First-principles data

1. MgO, substitutional boron on the magnesium site (B_Mg), RTA at 300 K, 1×10²⁰ cm⁻³ defects in the -1 charge state, B displaced from the lattice site on relaxation, without phonon–carrier scattering: HSE06 (partly with r2SCAN force constants) + T-matrix and Boltzmann transport (remark: the same calculation in r2SCAN missed its lab check on dopants that give free carriers; the defect's scattering is probably a little low) frequency below which phonons carry 50% of the heat 5.6 THz, mean free path below which phonons carry 50% of the heat 25 nm
2. Si, substitutional indium (In_Si), BTE-RTA, T = 300 K, q = -1, n_def = 1e20 cm⁻³, carrier-phonon scattering not included: HSE06 (partly with r2SCAN force constants) + T-matrix and Boltzmann transport (remark: the same calculation in r2SCAN missed its lab check on dopants that give free carriers) frequency below which phonons carry 50% of the heat 1.5 THz, mean free path below which phonons carry 50% of the heat 760 nm
3. BN (F-43m), interstitial O, charge -2, no free-carrier scattering, 1e20 defects/cm³, 300 K, relaxation-time approximation: HSE06 (partly with r2SCAN force constants) + T-matrix and Boltzmann transport (remark: the same calculation in r2SCAN missed its lab check on dopants that give free carriers; the defect's scattering is probably a little low) frequency below which phonons carry 50% of the heat 4.9 THz, mean free path below which phonons carry 50% of the heat 1000 nm
4. cubic BAs (F-43m), H on As's site, neutral, H relaxed off the site, 1e20 defects/cm³, 300 K, relaxation-time approximation: r2SCAN + T-matrix and Boltzmann transport (remark: this method missed its lab check) frequency below which phonons carry 50% of the heat 1.8 THz, mean free path below which phonons carry 50% of the heat 570 nm